HISS + transition-state theory with r2SCAN prefactors run on H interstitial in amorphous InGaZnO4 (cooling rate 3 K/ps), structure 6, 168 atoms per cell (remark: a learned potential made the glass; the activation energy is too high, to judge by measurements) finished: E_a(D) of the defect (q = +1, 100–400 °C) = 1.81 eV, lg(D_0 / cm² s⁻¹), charge state +1, Arrhenius fit over 100–400 °C = -0.4